Simulation summary

low-density amorphous InGaZnO4 (5.24 g/cm³), In atom (bonded to 6 O at 2.06 to 2.32 Å), defect-free quenched configuration #3
functional: r2SCAN
remark: such values missed their lab check, which had only other elements; a learned potential made the glass
quadrupole coupling C_Q of ¹¹⁵In: -113 MHz
field-gradient asymmetry η: 0.48